Simulation summary

| crystal | symmetry | case | method | result |
|---|---|---|---|---|
| PtNiCuAl3 | P3m1 | +2.4% axial strain along [1-100] at fixed cross-section | EAM (force field) | strain energy 2.741 meV per atom; σ (uniaxial, tension positive) 2.385 GPa |
| α-gallium(III) nitride | - | [1-100]–[11-20] shear strain: +6.75% | r2SCAN-L | strain energy 16.74 meV per atom; shear stress 7.234 GPa |
| Mg3CdTeS3 | R3m | ε_[11-20] = -1%, uniaxial | DFT (r2SCAN) | strain energy 0.407 meV per atom; σ (uniaxial, tension positive) -0.510 GPa |
| Cd5SSe3Te | R3m | +2.4% uniaxial strain along [11-20], other dimensions held | DFT (PBEsol) | strain energy 3.746 meV per atom; σ (uniaxial, tension positive) 1.734 GPa |
| NaKInGaF6 | F-43m | [001]–[110] shear strain: +4.5% | DFT (r2SCAN) | strain energy 1.211 meV per atom; shear stress 0.650 GPa |
| Mg2SiO4 | P-3m1 | +1.5% biaxial strain in the (0001) plane | DFT (r2SCAN) | strain energy 3.107 meV per atom; average in-plane stress (σ_xx + σ_yy)/2 (tensile > 0) 3.512 GPa |
| chalcopyrite zinc silicon nitride | - | (001) biaxial strain, ε = +1.2% | BEEF-vdW | strain energy 2.400 meV per atom; average in-plane stress (σ_xx + σ_yy)/2 (tensile > 0) 3.070 GPa |
| Ga6N2P3As | P3m1 | (0001)-plane biaxial strain: +3%, cell clamped out of plane | MACE-MPA-0 (machine-learned potential) | strain energy 17.54 meV per atom; average in-plane stress (σ_xx + σ_yy)/2 (tensile > 0) 4.798 GPa |
| rhombohedral graphite (C) | R-3m | -2% uniaxial strain along [11-20] | rVV10 | strain energy 11.64 meV per atom; σ (uniaxial, tension positive) -21.23 GPa |
| BaCrNiAs2 | I-4m2 | (100)-plane biaxial strain: +3.6%, cell clamped out of plane | PET-OMat-S (machine-learned potential) | strain energy 22.34 meV per atom; average in-plane stress (σ_xx + σ_yy)/2 (tensile > 0) 4.305 GPa |
| Ag3SbO4 | P-43n | ε_[110] = +1%, uniaxial | hybrid DFT (HSE06) | strain energy 0.104 meV per atom; σ (uniaxial, tension positive) 0.288 GPa |
| Rb3TeF | Pm-3m | (001) biaxial strain, ε = +3% | DFT (LDA) | strain energy 8.655 meV per atom; average in-plane stress (σ_xx + σ_yy)/2 (tensile > 0) 1.458 GPa |
| 2H-silver aluminum oxide | - | [11-20]–[0001] shear strain: +3.38% | DFT (PBEsol) | strain energy 0.789 meV per atom; shear stress 0.667 GPa |
| NiCu2Sn2 | P-6m2 | [1-100]–[0001] shear strain: +2.4% | MACE-MPA-0 (machine-learned potential) | strain energy 0.851 meV per atom; shear stress 0.680 GPa |
| Cs4AuCuAs2 | C2/m | +1.5% uniaxial strain along [100], other dimensions held | DFT (r2SCAN) | strain energy 0.773 meV per atom; σ (uniaxial, tension positive) 0.448 GPa |
| Ag3Tl2BiO6 | C2/m | (100) biaxial strain, ε = -0.8% | DFT (r2SCAN) | strain energy 0.629 meV per atom; average in-plane stress (σ_xx + σ_yy)/2 (tensile > 0) -0.740 GPa |